Computed values

ordered NaBr$_{0.5}$Cl$_{0.5}$ (P4/mmm, no. 123), neutral chlorine antisite on the bromine site, 32-atom host supercell, chemical potentials taken from the elemental phases
functional: PW91
E$_{form}$: -0.42 eV

monoclinic gallium(III) oxide
functional: RPBE
remark: doubtful: it includes the strain energy of another functional's geometry
formation energy from the elements: -1.65 eV per atom
experiment: formation enthalpy = -1080 kJ/mol, or -2.24 eV/atom (298 K)

rhodium silicide (RhSi) (P2$_{1}$/c, no. 14), (010) face, d$_{slab}$ = 9.2 Å
functional: DFT (PBE)
avg. NN distance r$_{NN}$: 2.389 angstrom
separation of the film's two opposite outermost atomic planes: 7.509 angstrom
minimum nearest-neighbour distance: 2.332 angstrom

orthorhombic tin(II) sulfide (Pnma, no. 62), (010) face, d$_{slab}$ = 4.0 Å
functional: DFT (PBE)
surface energy σ: 0.23 J/m^2

AlPN2, Ge substituting for Al in a sheet, 12.5% Ge
functional: PBE+D3(BJ)
remark: doubtful
work function: 4.39 eV

GeSiO4 (Cmmm), (100) surface, 12.3 Å film
functional: rigid-ion Morse (force field)
surface energy σ: 1.97 J/m^2

hexagonal nickel(II) selenide, (10$\bar{1}$0) face, d$_{slab}$ = 6.3 Å
functional: DFT (PBE)
computed band-gap energy: 0.00 eV

CuPt-ordered Ga2AsSb (R3m), (11-20) surface, 10.4 Å film
functional: revPBE
CBM depth below vacuum: 3.88 eV

NbCrC (P4/nmm, no. 129), (100) face, d$_{slab}$ = 4.6 Å
functional: DFT (PBEsol)
remark: doubtful
DOS within ~0.2 eV of E$_{F}$: 0.819 states/eV per atom
spin polarization around the Fermi energy: 21.98 %
maximum local spin moment: 1.381 Bohr magnetons

HgSnCO (R3m)
functional: DFT (PBE)
formation energy from the elements: 0.13 eV per atom

rhombohedral antimony triselenide, two-dimensional structure, 1L nanosheet
functional: PBE+D3(BJ)
avg. NN distance r$_{NN}$: 2.832 angstrom
thickness t measured between outermost atomic centres: 6.900 angstrom
cell length a: 4.005 angstrom

TiW4 (R-3m)
functional: PET-OMat-S (machine-learned potential)
C44: 92.81 GPa

ordered AlP$_{0.75}$As$_{0.25}$ (R3m, no. 160), neutral phosphorus-site vacancy (site 2 of 3), 32-atom host supercell, chemical potentials taken from the elemental phases
functional: DFT (PBE)
remark: doubtful
E$_{form}$: 4.08 eV

ordered CdSe$_{0.2}$Te$_{0.8}$ (R3m, no. 160)
functional: SevenNet-0 (machine-learned potential)
formation energy from the elements: -0.51 eV per atom

MnGeCl6 (R3)
functional: DFT (PBEsol)
magnetic moment: 0.62 μ_B/atom

nickel monosilicide (NiSi) (Pmmn, no. 59), neutral silicon-site vacancy, 32-site supercell
functional: r2SCAN meta-GGA
DOS within ~0.4 eV of E$_{F}$: 0.212 states/eV per atom